{"compound": "Cs3RbF4", "space_group": "Im-3m", "method": "PET-MAD-S 1.6 (machine-learned potential)", "incompressibility [GPa]": 31}
{"compound": "MnFe5Ni6", "space_group": "Cmmm", "method": "SevenNet-0 (machine-learned potential)", "incompressibility [GPa]": 121}
{"compound": "CaMn2NbO6", "space_group": "P1", "method": "HSE06", "incompressibility [GPa]": 140}
{"compound": "Mn4NiGa5", "space_group": "P4/mmm", "method": "PET-OMat-S (machine-learned potential)", "incompressibility [GPa]": 104}
{"compound": "Ti2Ir2In", "space_group": "P4/mbm", "method": "MACE-MPA-0 (machine-learned potential)", "incompressibility [GPa]": 157}
{"compound": "Cd4Mg3S2Se5", "space_group": "R3m", "method": "PET-OMat-S (machine-learned potential)", "incompressibility [GPa]": 64}
{"compound": "Fe3Ru4Si", "space_group": "I4/mmm", "method": "PET-OMat-S (machine-learned potential)", "incompressibility [GPa]": 197}
{"compound": "ordered CuS0.8Te0.2", "space_group": "I-4", "method": "MACE-MPA-0 (machine-learned potential)", "incompressibility [GPa]": 71}